Simulation summary

transition-state theory on r²SCAN+rVV10 predicts that the reaction HfCp(NMe2)3 → Hf(NMe2)3* + C5H5* (with further changes of bonds; HfCp(NMe2)3 = (cyclopentadienyl)tris(dimethylamido)hafnium) on adsorbate-free (010) face of NiSi (Miller indices referred to the Pnma cell with b shortest) (A = 1.13 nm², P = 10 Pa) (remark: this method missed its lab check on sticking probabilities; a lower path may exist; crowded by its periodic images; other bonds change too; the slab has a lower form; with estimated vibrations) has a log10(A / s⁻¹) for the reaction from the adsorbed state at 250 °C of 11.3 and a log10(k/s⁻¹) from the adsorbed state at 250 °C of -3.8.